First-principles data

| compound | symmetry | case | functional | remark | Ca 2p XPS chemical shift relative to the defect-free host [eV] | initial-state term of ΔEB(Ca 2p) (defective minus perfect crystal) [eV] | final-state term of the Ca 2p CLS (referenced to the defect-free bulk) [eV] |
|---|---|---|---|---|---|---|---|
| calcium difluoride | Fm-3m, no. 225 | pair made of the H interstitial and the Ca vacancy, charge -1, atom: Ca with 8 F at 2.25 to 2.41 Å, 3.8 Å from the defect | r²SCAN ΔSCF | such values missed their lab check, which had only other elements | -0.70 | -0.70 | 0.00 |